Calculated properties

Crystal	Space group	System	Functional	Average volume per atom [Å3/atom]
Sc4Sb2AsP	P-3m1	-	BEEF-vdW	22.7
HfRuGe	Pnma	biaxial ε_∥ = -0.5%, (100) plane	PBEsol	16.1
C10H8As3O6V	C2	-	rVV10	13.0
In3Ga5As7Sb	Pm	-	r2SCAN	25.7